compound	case	method	remark	result
Sb on the Si site at the Si-terminated NiSi₂(111)/Si-terminated 3C-SiC(111) coincidence interface	solute occupying the most open Si site, one per 1.13 nm², surface cells matched 9:13, rotated by 13.9°, SiC strained 2.9% and 2.9%	r2SCAN	not checked against measurements; an idealized interface, with no sites tried inside the SiC	segregation energy from a substitutional site in bulk NiSi2 (negative if bound) -0.93 eV
Mn substituting for Ni at the coincidence interface of Si-terminated NiSi₂(111) with Ti-terminated TiN(111)	Ni replaced by a solute atom 1.7 Å from the interface, coverage one solute per 0.88 nm², 7 and 12 surface cells matched, relative rotation 10.9°, TiN strained -2.8% and -2.8%	r2SCAN	not checked against measurements; an idealized interface, with no sites tried inside the TiN	segregation energy from a substitutional site in bulk NiSi2 (negative if bound) 0.61 eV
B incorporated on the Si sublattice where Si-terminated NiSi₂(111) meets Ta-terminated WC-type TaN(0001) in a coincidence lattice	one solute atom per 0.88 nm², with TaN strained -1% and -1% to fit a 7:12 surface-cell match at 10.9° rotation	r2SCAN	not checked against measurements; an idealized interface, with no sites tried inside the TaN	segregation energy from a substitutional site in bulk NiSi2 (negative if bound) (most stable site) -0.97 eV
Ti substituting for Si at the coincidence interface of Si-terminated NiSi2(111) with O-terminated α-quartz SiO2(0001)	substituting for Si 3.5 Å from the interface plane, one solute atom per 0.88 nm², matched at 7:4 surface cells, rotated by 19.1°, SiO2 strained by 2.4% and 2.4%	r2SCAN	not checked against measurements; an idealized interface, with no sites tried inside the SiO2; the partner has distorted	segregation energy from a substitutional site in bulk NiSi2 (negative if bound) -0.03 eV
Si_Ni substitution at the CSL Σ5 (310)[001] symmetric tilt boundary in CaF2-structured NiSi₂	on an Ni site 0.9 Å from the boundary plane, one antisite atom per 0.92 nm²	r2SCAN	not checked against measurements	segregation energy from a substitutional site in bulk NiSi2 (negative if bound) -0.64 eV